Calculated properties

Calculations on TaNiPd$_{2}$ (Pmmn) with r2SCAN yield a calculated fundamental gap including spin–orbit effects of 0.00 eV. With HSE06, we obtain for ThSbSe (P4/nmm) a calculated fundamental gap including spin–orbit effects of 0.00 eV. Calculations on YSn$_{2}$Bi (P4/mmm) with HSE06 yield a calculated fundamental gap including spin–orbit effects of 0.00 eV. As measured, AuSe (C2/m) has a band gap of 0.7 eV (β, bulk). Calculations on beta-gold monoselenide (C2/m) with HSE06 yield a calculated fundamental gap including spin–orbit effects of 0.00 eV. With r2SCAN, we obtain for Pd$_{7}$AuGa$_{2}$ (I4/mmm) a calculated fundamental gap including spin–orbit effects of 0.00 eV. Calculations on Mo2Ir5Pt (Amm2) with r2SCAN yield a calculated fundamental gap including spin–orbit effects of 0.00 eV. With r2SCAN, we obtain for Pt$_{6}$SnTe$_{2}$ (I4mm) a calculated fundamental gap including spin–orbit effects of 0.00 eV. With r2SCAN, we obtain for SrIrPdGaSn (P4/nmm) a calculated fundamental gap including spin–orbit effects of 0.00 eV.